Simulation summary

We ran rSCAN on ordered Sc0.5Ga0.5N in P3m1 and found that its calculated VBM–CBM gap is 2.7 eV.
When GaVS4 in Cmcm is calculated with PET-OMAD-S (machine-learned potential), the V/N is 20 Å³/atom.
When CdNiPCl in I-4m2 is calculated with RPBE, the near-Fermi-level density of states (DOS, window half-width ≈ 0.2 eV) is 0.701 states/eV per atom.
We ran CHGNet 0.3.0 (machine-learned potential) on Cd3S2Te in P3m1 (-1% biaxial strain in the (0001) plane) and found that its V/N is 29 Å³/atom.
We ran SevenNet-0 (machine-learned potential) on ordered CuIn0.5Al0.5O2 in P2/m and found that its K0 is 142 GPa.
We ran SevenNet-0 (machine-learned potential) on magnetite (Fe3O4) (+2.4% biaxial strain parallel to (001)) (remark: not the ground state) and found that its strain energy is 4.908 meV atom⁻¹ and its mean biaxial stress (tension positive) is 2.958 GPa.
When rutile-type VF2 (-0.5% biaxial strain parallel to (001)) is calculated with r²SCAN0, the maximum spin magnetic moment on a single atom is 2.737 μB.
When NbZr3N4 in Cmmm is calculated with DFT (PBE), the V/N is 12 Å³/atom.